monoclinic chromium(III) chloride / r²SCAN+U+rVV10 / rms atomic displacement of chromium per Cartesian direction at 0 K: 0.044 angstrom / rms atomic displacement of chlorine per Cartesian direction at 0 K: 0.056 angstrom
SnGeOF2 in No. 12 / r²SCAN+rVV10 / rms atomic displacement of tin per Cartesian direction at 0 K: 0.043 angstrom / rms atomic displacement of germanium per Cartesian direction at 0 K: 0.046 angstrom / rms atomic displacement of oxygen per Cartesian direction at 0 K: 0.063 angstrom / rms atomic displacement of fluorine per Cartesian direction at 0 K: 0.075 angstrom
SrFe2(P2O7)2 in No. 2 / r²SCAN+U / rms atomic displacement of strontium per Cartesian direction at 0 K: 0.048 angstrom / rms atomic displacement of iron per Cartesian direction at 0 K: 0.040 angstrom / rms atomic displacement of phosphorus per Cartesian direction at 0 K: 0.040 angstrom / rms atomic displacement of oxygen per Cartesian direction at 0 K: 0.059 angstrom
BaHo2CuO5 in No. 62 / DFT (r2SCAN) / rms atomic displacement of barium per Cartesian direction at 0 K: 0.037 angstrom / rms atomic displacement of holmium per Cartesian direction at 0 K: 0.029 angstrom / rms atomic displacement of copper per Cartesian direction at 0 K: 0.038 angstrom / rms atomic displacement of oxygen per Cartesian direction at 0 K: 0.057 angstrom